Calculated properties

| compound | symmetry | case | functional | remark | result |
|---|---|---|---|---|---|
| InZnCo2Ir2Ti2 | P-4m2, #115 | substitutional cadmium on the zinc site, 1 in 4 | DFT (r2SCAN) | - | density of states within about 0.4 eV of the Fermi energy 0.417 states/eV per atom; spin polarization around the Fermi energy 27.68 %; net spin magnetisation per cell 5.277 μ_B; largest local magnetic moment (spin contribution) 1.306 μ_B |
| NiAgTe2 | R-3m, #166 | substitutional magnesium on the silver site, 1 in 7 | DFT-PBEsol | - | density of states within about 0.4 eV of the Fermi energy 0.558 states/eV per atom |
| 1T'-molybdenum(IV) telluride | - | - | rev-vdW-DF2 | - | density of states within about 0.4 eV of the Fermi energy 0.361 states/eV per atom |
| Ti6As2O | C2/m | - | DFT (r2SCAN) | - | density of states within about 0.4 eV of the Fermi energy 0.668 states/eV per atom |
| BaCa4Pd5 | P4/mmm | Au substituting for Pd (13-fold site), 1 in 20 | DFT-PBEsol | - | density of states within about 0.4 eV of the Fermi energy 0.340 states/eV per atom |
| Cu7Ni | P2/m, #10 | - | optB86b-vdW | - | density of states within about 0.4 eV of the Fermi energy 0.436 states/eV per atom |
| Pt3In2 | P63/mmc | Bi substituting for In (site 3 of 3), 1 in 16 | rMS-RPBEl | - | density of states within about 0.4 eV of the Fermi energy 0.248 states/eV per atom |
| NiAl2O4 (nickel(II) aluminate) | I4_1/amd, #141 | substitutional iron on the aluminum site, 1 in 8 | DFT-PBEsol | - | density of states within about 0.4 eV of the Fermi energy 0.460 states/eV per atom; spin polarization around the Fermi energy -99.18 %; net spin magnetisation per cell 9 μ_B; largest local magnetic moment (spin contribution) 1.492 μ_B |
| Si2CGe | Cm, #8 | - | BEEF-vdW | - | density of states within about 0.4 eV of the Fermi energy 0.160 states/eV per atom |
| MoCuAl4 | I4/mmm | - | BEEF-vdW | - | density of states within about 0.4 eV of the Fermi energy 0.181 states/eV per atom |
| Ag2Mg2SrBa | Fmm2, #42 | - | DFT-PBEsol | - | density of states within about 0.4 eV of the Fermi energy 0.656 states/eV per atom; energy of mixing ΔE_mix (reference states: BaMgAg and SrMgAg, both in space group I4/mmm) 0.775 meV per atom |
| Fe6HfGe4Si2 | P6/mmm, #191 | - | optB86b-vdW | doubtful | density of states within about 0.4 eV of the Fermi energy 0.914 states/eV per atom; largest local magnetic moment (spin contribution) 1.327 μ_B |
| PdAl2 | Fm-3m | Fe substituting for Al, 1 in 16 | DFT-PBEsol | - | density of states within about 0.4 eV of the Fermi energy 0.486 states/eV per atom; spin polarization around the Fermi energy -18.41 %; net spin magnetisation per cell 2.533 μ_B; largest local magnetic moment (spin contribution) 2.765 μ_B |
| rock-salt cadmium monoxide | - | neutral lithium at an interstitial site, 32-atom cell | DFT-PBEsol | - | density of states within about 0.4 eV of the Fermi energy 0.037 states/eV per atom |
| GaAg2BaGe | P4/nmm, #129 | - | DFT-PBEsol | - | density of states within about 0.4 eV of the Fermi energy 0.538 states/eV per atom |
| Pt2WTiSi4 | P4/mmm, #123 | substitutional tantalum on the titanium site, 1 in 4 | HISS | - | density of states within about 0.4 eV of the Fermi energy 0.316 states/eV per atom |
| MnB (manganese monoboride) | Cmcm, #63 | - | DFT (r2SCAN) | - | density of states within about 0.4 eV of the Fermi energy 0.351 states/eV per atom; spin polarization around the Fermi energy 7.90 %; largest local magnetic moment (spin contribution) 2.233 μ_B |
| GaAlSr6O2 | Fm-3m, #225 | - | WC | - | density of states within about 0.4 eV of the Fermi energy 0.701 states/eV per atom |
| Sn5SiGe6 | P1, #1 | substitutional bismuth on the tin site (next to 3 Ge and 1 Sn), 1 in 10 | r2SCAN+SOC | - | density of states within about 0.4 eV of the Fermi energy 0.161 states/eV per atom |
| AlNiCeSi3 | Cmcm, #63 | - | OFR2 | doubtful: the average over energy may be far from the value at the Fermi level itself, and can even change the other way | density of states within about 0.4 eV of the Fermi energy 0.808 states/eV per atom |
| Cu2Pt2Y | I4/mmm, #139 | - | r2SCAN+SOC | - | density of states within about 0.4 eV of the Fermi energy 0.342 states/eV per atom |
| La5BaS8 | I-4, #82 | - | MS1 | - | density of states within about 0.4 eV of the Fermi energy 0.606 states/eV per atom |
| Rh2CaP2 | I4/mmm, #139 | substitutional arsenic on the phosphorus site, 10% As | DFT-PBEsol | - | density of states within about 0.4 eV of the Fermi energy 0.535 states/eV per atom |
| PdCo | P3m1, #156 | substitutional lithium on the palladium site (site 3 of 6), 5.56% Li | DFT (r2SCAN) | doubtful: the cell isn't fully relaxed | density of states within about 0.4 eV of the Fermi energy 0.842 states/eV per atom; spin polarization around the Fermi energy -59.92 %; net spin magnetisation per cell 39.83 μ_B; largest local magnetic moment (spin contribution) 2.087 μ_B |
| Y2CuGeBi | P63/mmc | - | OFR2 | - | density of states within about 0.4 eV of the Fermi energy 0.248 states/eV per atom |
| LaMg2As2 | P-3m1, #164 | - | WC | - | density of states within about 0.4 eV of the Fermi energy 0.364 states/eV per atom |
| Ca2Au3Zn4Sn | C222 | Pd substituting for Au (8-fold site), 1 in 9 | GAM | - | density of states within about 0.4 eV of the Fermi energy 0.409 states/eV per atom |
| Ni3Pd2GeSi3 | Amm2, #38 | neutral silicon-on-palladium antisite defect, 36-atom cell | hybrid DFT (HSE06) | - | density of states within about 0.4 eV of the Fermi energy 0.278 states/eV per atom |
| Bi2SnZr6 | P31m, #157 | neutral zirconium monovacancy (4-fold site), 27-atom cell | DFT (r2SCAN) | - | density of states within about 0.4 eV of the Fermi energy 0.621 states/eV per atom |
| Zn2Ag5Ca2 | P4/mmm, #123 | substitutional cadmium on the zinc site, 1 in 8 | DFT-PBEsol | - | density of states within about 0.4 eV of the Fermi energy 0.385 states/eV per atom |
| CaPdAlSi2 | I-4m2 | neutral Pd vacancy, 45-atom cell | DFT (r2SCAN) | - | density of states within about 0.4 eV of the Fermi energy 0.207 states/eV per atom |
| Al3ZnRu2 | P4/mmm, #123 | substitutional magnesium on the zinc site, 1 in 4 | DFT (r2SCAN) | - | density of states within about 0.4 eV of the Fermi energy 0.302 states/eV per atom |